Calculated properties

| Crystal | Symmetry | System | Functional | Result |
|---|---|---|---|---|
| TeSeO6 | R32 | 2 + 2 superlattice | r2SCAN meta-GGA | theoretical density 6.003 g/cm3; mean NN distance 1.838 angstrom; a-axis lattice constant 4.784 angstrom; c lattice constant 25.34 angstrom; mean bond length at the Te site for 6-fold coordination 1.916 angstrom; mean bond length at the Se site for 6-fold coordination 1.815 angstrom |
| MgS3Te2Zn4 | Imm2 | - | PET-OMat-S+D3(BJ) (machine-learned potential) | G_Hill 22.58 GPa; aggregate Young's modulus Y (VRH) 60.05 GPa; ν (Hill average) 0.330; speed of sound (longitudinal, polycrystalline) 4.436 km/s; transverse sound velocity v_t of the polycrystalline aggregate 2.234 km/s; Debye temperature from elastic constants 260.8 K |